Simulation summary

rock-salt sodium bromide (Fm-3m) by PBE+D3(BJ) → orientationally averaged electronic relative permittivity εr,∞ 2.841, isotropically averaged refractive index n(λ → ∞) 1.685, birefringence (ne − no) 0.000; vs experiment: electronic permittivity 2.62 (NaCl type), refractive index 1.609 (at 5000 nm)
Cr2IBr5, sheet by vdW-DF2 (remark: doubtful) → E_vac − E_VBM 6.21 eV
PdNiGe (P4/nmm) by PBE → near-Fermi-level density of states (DOS, window half-width ≈ 0.2 eV) 0.166 states/eV per atom
SnGe2SeTe2(010) surface (Cm), d_slab = 4.2 Å by PW91 → E_vac − E_VBM 4.65 eV